Compound	Space group	System	Theory	Remark	Result
tetragonal Fe4AsP	P4mm	-	MACE-MPA-0 (machine-learned potential)	not the ground state	elastic constant C44 20.14 GPa; Poisson's ratio (Hill average) 0.384
monoclinic Ge2Si3	Cm	neutral Ge-site vacancy (next to 1 Ge and 3 Si), 30-atom cell, Si-rich	PET-OMat-S (machine-learned potential)	-	formation energy 2.3 eV
α-cristobalite silica	P4_12_12	Ga substituting for Si, 1 in 8	GGA-PBE	-	substitution energy 5.6 eV
orthorhombic Zr3SiO8	Cmmm	neutral Zr-site vacancy (site 1 of 2), 24-atom cell	GGA-PBEsol	-	net spin moment of the cell 3.926 μB; largest spin moment on one atom 0.497 μB